Calculated properties

Within PBEsol, the [1-11]-oriented step edge on the (110) face of Ta in Im-3m, No. 229 (unreconstructed monatomic step, vicinal (6 5 -1) surface, terrace width 14.7 Å, averaged over Ta atoms with coordination number 10 (cutoff 3.41 Å)) is found to have a displacement Δz from the ideal bulk site along the outward normal of the vicinal surface of -0.09 Å, a mean bond strain with respect to the bulk crystal of -1.2 % and an ε_d − E_F (occupied states only) of -1.55 eV. Within r2SCAN+rVV10, an F atom (in F5W; bonded to W; F-W 1.91 Å; one of 3 alike) of reacted WF6 (split into F5W (on Si) and F (on Si)) on bare Pnma-NiSi(010) (shortest cell edge along b) (surface concentration Γ = 0.89 nm⁻²) (remark: the thin slab distorts; the surface is metastable, as it has a lower form; other products may be lower) is found to have a Δz above the uppermost heavy atom of the adsorbate-free surface of 1.7 Å. the gas-phase reaction FeCp2 + HF → FeCpF + CpH was studied in transition-state theory on ωB97M(2)//PBE0-D3(BJ) (remark: not checked against measurements; far from the other functionals; the products need a change of spin; the barrier from the reactants' complex may be much higher), where its log10 of the reaction frequency per molecule (s⁻¹) in 100 Pa of co-reactant at 200 °C equals -27.4, its log10 of the reaction frequency per molecule (s⁻¹) in 100 Pa of co-reactant at 300 °C equals -21.8 and its log10 of the reaction frequency per molecule (s⁻¹) in 100 Pa of co-reactant at 400 °C equals -17.8. Heusler SnPt2Sc (structure optimized with r2SCAN) was studied in HSE06 + Boltzmann transport with a constant mean free path (remark: the same calculation in r2SCAN missed its lab check; the lattice has imaginary phonons at 295 K in one or more functionals), where its low-field ordinary Hall constant at 295 K (positive if hole-like) equals 0.427 ×10⁻¹⁰ m³/C. Within binary-encounter-Bethe (BEB) theory on Hartree-Fock orbitals with an ωB97M-V threshold, gaseous MgCp(SMe) (name: (cyclopentadienyl)(methanethiolato)magnesium) (remark: not checked against measurements) is found to have a 10 eV total electron ionisation (EI) cross-section of 0.805 Å², a 12 eV total electron ionisation (EI) cross-section of 2.44 Å², a 15 eV total electron ionisation (EI) cross-section of 4.77 Å², a 20 eV total electron ionisation (EI) cross-section of 9.14 Å², a 30 eV total electron ionisation (EI) cross-section of 15.2 Å² and a 50 eV total electron ionisation (EI) cross-section of 19.6 Å². Within r2SCAN, an In atom (bonded to 5 O; 3.81 Å from the defect) at an O vacancy holding one H (charge +1; as H on metal; the missing O was bonded to 2 Ga and 1 Zn; nearest metals Ga at 1.7 Å, Zn at 1.8 Å, Ga at 2.8 Å, Zn at 3.4 Å and Ga at 3.7 Å) in low-density amorphous InGaZnO4 (5.24 g/cm³) (remark: such values missed their lab check, which had only other elements; a learned potential made the glass; the structure isn't a minimum in HSE06; includes a lasting rearrangement of the glass) is found to have a ¹¹⁵In C_Q of 156 MHz and a quadrupole asymmetry parameter η of 0.34. Within ωB97M-V//r2SCAN+rVV10, the reaction SiCl4(g) + H* → SiCl3* + HCl(g) (exchange with a surface group; the two bonds swap partners) at a surface Si atom at a step's edge on H-terminated Si(001)-(2×1) with nonrebonded SB steps (periodic surface cell, 4.73 nm²) (remark: not checked against measurements) is found to have an activation energy with respect to the adsorbed reactant of 2.81 eV, a TS energy vs. separated reactants of 2.43 eV, an E_a,rev (from adsorbed products) of 1.85 eV and an effective energy barrier including the desorption step (largest climb from any state to any later state) of 2.81 eV. Within PBEsol, polar orthorhombic (Pca21) ZrO2 with Ca on 6.25% of the cation sites and compensating vacancies on 3.12% of the O sites (stress-free, one quasi-random Zr30Ca2O62 cell, uniform polarization reversal with the polar and spacer layers swapping roles) (remark: the same calculation in r2SCAN+rVV10 missed its lab check; the polar phase is strongly distorted; includes an atom's hop to another site; real films switch at far lower fields) is found to have an E_c,int from the path's maximum slope, forward direction of 8.6 MV/cm and an intrinsic coercive field from max. dE/dP along the path, backward switching of 5.2 MV/cm. Ge-Si bond oxidation by H2O2 + F⁻ (aqueous, SiGe cluster model Ge(SiH3)(OH)2-SiH3) (3 extra explicit H2O, preassociated etchant at 1 mol/L, multistep oxidation) was studied in LC-ωPBE-D3(BJ)/SMD//B3LYP-D4 (remark: this method missed its lab check; ωB97M-V's barriers for Ge and SiGe are far above those from measured etch rates), where its ΔG‡ at 25 °C (maximum rise in G from the reactants or any prior minimum) equals 108.5 kJ/mol and its common logarithm of the transition-state theory (TST) rate per bond per second with 1 molar pre-associated etchant at 25 °C equals -6.2. the gas-phase dissociative electron attachment e⁻ + SiO(OH) → Si(OH) + O⁻ was studied in B2GP-PLYP-D3(BJ)//ωB97X-D3(BJ) (remark: not checked against measurements), where its thermodynamic threshold (T = 0 K) equals 4.31 eV. the SiHF + H channel of gas-phase SiH2F dissociation was studied in r2SCAN-D4//ωB97X-D3(BJ) (remark: not checked against measurements), where its BDE at 0 K equals 2.73 eV. The removal of one surface atom as Al(g) on bare aluminum (100) facet (1.27 nm^2 surface supercell) was studied in RPBE//r2SCAN+rVV10 (remark: not checked against measurements; an upper bound), where its energy of removal at the most favourable site found, using surface ligands where any are needed equals 3.53 eV. Within HSE06 ΔSCF on r2SCAN geometries, an O atom (neighbours Zn at 1.90 Å (which has 4 O), Zn at 1.91 Å (4 O), Zn at 1.92 Å (4 O); 3.19 Å from the defect) at an O vacancy holding one H (charge +1; as H on metal; the missing O was bonded to 1 Ga and 2 Zn; nearest metals Ga at 1.7 Å, Zn at 1.9 Å, Zn at 2.9 Å, Ga at 3.4 Å and Zn at 3.4 Å) in amorphous In-Ga-Zn-O (In:Ga:Zn = 1:1:4) (remark: not checked against measurements; a learned potential made the glass; without the cell's charged background, about 0.2 eV higher per unit of positive charge) is found to have an O 1s chemical shift in binding energy, referenced to the average of all O sites in the defect-free film of -0.86 eV. Within HSE06, V_O near the orthorhombic Hf0.5Zr0.5O2(100)/amorphous SiO2 interface (distance from interface 1 into o-Hf0.5Zr0.5O2: 3.0 Å, site bonded to 2 hafnium and 2 zirconium atoms) (remark: one site in one model; this method missed its lab check) is found to have a 0/-1 trap level above the valence band edge of amorphous SiO2 of 5.69 eV, a (0/-1) charge transition level below the CBM of amorphous SiO2 of 1.78 eV, a (-1/-2) charge transition level above the VBM of orthorhombic Hf0.5Zr0.5O2 of 5.17 eV, a transition level below conduction band of orthorhombic Hf0.5Zr0.5O2 (-1/-2) of 0.39 eV, a -1/-2 trap level above the valence band edge of amorphous SiO2 of 5.78 eV and a (-1/-2) charge transition level below the CBM of amorphous SiO2 of 1.69 eV. Cl in place of one Si atom in the top plane of the Mo/Si-terminated tetragonal MoSi2(110) surface (chlorine relaxes away from the ideal site) was studied in r2SCAN+rVV10 on rescaled rev-vdW-DF2 geometries (remark: the same calculation in rev-vdW-DF2 missed its lab check on pure metals), where its ΔE for host + HCl(g) → host with Cl replacing one Si + ½ H2(g) + Si(s) equals -0.35 eV and its solute segregation energy (zero at the corresponding site 4.5 Å deep, negative where this site is more stable) equals -4.60 eV. SiN(C(CH3)(NCH3))(CH3)_ad → Me-amd_ad + Si_ad at the ruthenium (10-11) surface (Me-amd: N,N'-dimethylacetamidinate) was studied in harmonic transition-state theory on optB88-vdW//rev-vdW-DF2 (remark: the same calculation in rev-vdW-DF2 missed its lab check on barriers), where its log10(k_f/s⁻¹) at 200 °C equals 7.0, its log10(k_f/s⁻¹) at 300 °C equals 8.3, its log10(k_f/s⁻¹) at 400 °C equals 9.1 and its log10 of the reverse rate constant in s⁻¹ at 300 °C, per site at unit coverages equals 4.6.